Simulation summary

Compound  Symmetry  Case  Method  Remark  Result  experiment
tetragonal Na3In  I4/mmm  (100) facet, 7.3 Å slab  GGA-PBEsol  -  surface energy 0.32 J/m²  -
tetragonal CuCoAl2  P4/mmm  (110) facet, 8.0 Å slab  GGA-PBE  doubtful: it includes the strain energy of another functional's geometry  surface energy 1.47 J/m²  -
Mg2Mn2N  Cmmm  -  GGA-PBE  -  density of states within about 0.4 eV of the Fermi level 0.652 states/eV per atom; largest spin moment on one atom 3.724 μB  -
orthorhombic Mo2Re  Fmmm  (001) facet, 19.9 Å slab  revPBE  -  work function 4.60 eV  -
trigonal Hf5ZrN6  P-3m1  neutral Zr-on-Hf antisite (Zr_Hf) (site 2 of 3), 36-atom supercell  GGA-PBE  -  mean outward shift of the defect site's first shell of neighbours 0.041 Å; largest shift of a host atom 0.041 Å  -
PbZnSeTe  R3m  -  HSE  -  calculated smallest direct gap 1.183 eV  -
rutile MoO2  P42/mnm  Ta incorporated on the Mo sublattice (Ta_Mo), 1 in every 8 substituted  GGA-PBE  -  density of states within about 0.4 eV of the Fermi level 0.395 states/eV per atom; spin polarisation near the Fermi level 55.23 %; net spin moment of the cell 14.98 μB; largest spin moment on one atom 1.925 μB  -
rhombohedral ordered Ga0.75Al0.25P0.75As0.25  R3m  (11-20) facet, 9.7 Å slab  GGA-PBEsol  -  calculated smallest direct gap 1.300 eV  -
1T-SnSe2  P-3m1  isolated sheet, 3-layer slab  PBE+D3  -  electron affinity 5.39 eV  SnSe2 (P-3m1): electron affinity 5.18 eV (n-type)
ZrSi2  -  (001)-cut slab, ≈9 Å thick, Zr → Ta substitution at the outermost Zr sites  GGA-PBE  -  mean distance to the nearest neighbour 2.533 Å; height between the outermost atoms 7.691 Å; distance from a replaced site to the nearest atom of the rest of the film 2.563 Å  -
MgZn4O5  I-4  -  rigid-ion Morse (force field)  without LO-TO splitting  top optical phonon 603 cm⁻¹  -
rhombohedral WSTe  R3m  -  HSE  -  calculated smallest direct gap 2.142 eV  -
ZrP2  Pnma  (010) surface, 7.0 Å film  RPBE  doubtful  density of states within about 0.2 eV of the Fermi level 0.269 states/eV per atom  -
AlBN2  -  Ge incorporated on the B sublattice (Ge_B) in a sheet, 1 in every 8 substituted  LDA  -  electron affinity 3.15 eV  -
triclinic ordered MgSn0.25Ge0.25Si0.5O3  P1  -  GGA-PBEsol  -  mean electron mass 0.47 electron masses  -
sphalerite-type CdSe  -  -  GGA-PBEsol  -  lattice constant a 6.090 Å; density 5.629 g/cm³; mean distance to the nearest neighbour 2.637 Å; mean distance from Se to its 4 nearest neighbours 2.637 Å  a = 6.05 Å (cubic, 300 K), density 5.66 g/cm³ (zinc blende)